Simulation summary

We ran LDA on the As_S defect (next to 1 Cu) in monoclinic SrCuOS in Pm (substitution level 1/8) and found that its substitution energy is 1.07 eV. When AlB2-type ZrB₂(112̄0) (d_slab = 4.7 Å) is calculated with RPBE, the work function is 3.62 eV. Experimentally, ZrB2 (P6/mmm) has a work function of 3.67 eV (extrapolated to 0 K; increases linearly with temperature, thermionic emission). When the (110) surface of PtCu in P4mm (3.9 Å film) is calculated with LDA, the work function is 5.80 eV. We ran RPBE on the Te_Cl defect in orthorhombic TiOHCl in Pmm2 (with 25% tellurium) and found that its density of states within about 0.4 eV of the Fermi level is 0.395 states/eV per atom, its spin polarisation near the Fermi level is 38.33 %, its net spin moment of the cell is 5.143 μB and its largest spin moment on one atom is 0.991 μB.